Computed values

We ran sX-LDA on the (11-20) facet of rhombohedral ordered Ga0.75Al0.25P0.75Sb0.25 (space group R3m, no. 160) (7.9 Å thin film) and found that its ionization potential is 5.49 eV.
We ran r2SCAN on the (110) facet of vacancy-ordered double perovskite rubidium hexabromopalladate(IV) (space group Fm-3m, no. 225) (3.6 Å thin film) and found that its ionization potential is 6.60 eV.
We ran N12-SX on the (100) facet of orthorhombic CaBa2S3 (space group Immm, no. 71) (4.3 Å thin film) and found that its ionization potential is 4.54 eV.
When the (010) surface of HgSbTeI (space group Cm) (8.5 Å film) is calculated with LDA, the ionization potential is 5.33 eV.
We ran HSE06 on the (010) facet of monoclinic ZrTl2Se3 (space group P2_1/m, no. 11) (4.0 Å thin film) and found that its ionization potential is 5.95 eV.
When the (100) surface of GaAl4As5 (space group I-4m2) (8.0 Å film) is calculated with r2SCAN, the ionization potential is 5.57 eV.
When the (100) facet of monoclinic CdK2SbH (space group P2_1/m, no. 11) (14.1 Å thin film) is calculated with rMS-RPBEl, the ionization potential is 1.72 eV.
When the (010) surface of Pb2FeBiO6 (space group C2/m) (11.3 Å film) is calculated with LDA (remark: not the ground state), the ionization potential is 5.34 eV.
When the (10-11) facet of trigonal Ba2SH2 (space group P-3m1, no. 164) (10.2 Å thin film) is calculated with TPSS, the ionization potential is 3.19 eV.
When the (11-20) facet of trigonal RhNaS2 (space group P-3m1, no. 164) (7.2 Å thin film) is calculated with LDA, the ionization potential is 4.82 eV.
We ran PBEsol on the (010) facet of monoclinic CoZr2S4 (space group Cm, no. 8) (5.4 Å thin film) and found that its ionization potential is 4.57 eV.
We ran HSE06 on the (11-20) facet of trigonal Mn2PbO6 (space group P-31m, no. 162) (4.9 Å thin film) (remark: not the ground state) and found that its ionization potential is 7.78 eV.
When the (100) facet of monoclinic BiScS3 (space group P2_1/m, no. 11) (6.1 Å thin film) is calculated with PBEsol, the ionization potential is 5.91 eV.
When the (100) facet of tetragonal K2CsAsO4 (space group I-42m, no. 121) (6.4 Å thin film) is calculated with HSE06, the ionization potential is 5.28 eV.
We ran HSE06 on the (100) surface of LuBiO3 (space group Pnma) (12.2 Å film) and found that its ionization potential is 6.11 eV.
We ran HSEsol on the (100) facet of orthorhombic CdBa2Sb2 (space group Cmc2_1, no. 36) (9.7 Å thin film) and found that its ionization potential is 3.83 eV.
We ran HSE06 on the (010) facet of monoclinic SnCdAsSb (space group Cc, no. 9) (9.0 Å thin film) and found that its ionization potential is 5.14 eV.
When a (110) film of BaPdS2 (about 11 Å thick) is calculated with WC, the ionization potential is 3.23 eV.
When the (110) facet of tetragonal K5HBr4 (space group I4/mmm, no. 139) (13.0 Å thin film) is calculated with PBEsol, the ionization potential is 4.43 eV.
We ran r2SCAN on the (11-20) facet of trigonal B3P2As (space group P3m1, no. 156) (8.1 Å thin film) and found that its ionization potential is 5.72 eV.
When the (110) facet of orthorhombic ordered Sn0.25Ge0.75 (space group Imm2, no. 44) (11.9 Å thick hydrogen-passivated film) is calculated with HSE06, the ionization potential is 4.68 eV.
We ran PBEsol on the (101) facet of tetragonal sodium rhenate(VII) (space group I4_1/a, no. 88) (9.8 Å thin film) and found that its ionization potential is 7.13 eV.
When the (11-20) facet of rhombohedral ordered BaS0.25Se0.75 (space group R-3m, no. 166) (6.9 Å thin film) is calculated with PBEsol, the ionization potential is 3.55 eV.
We ran vdW-DF-C09 on the (110) facet of orthorhombic Ba4P2O (space group Cmce, no. 64) (9.7 Å thin film) and found that its ionization potential is 1.74 eV.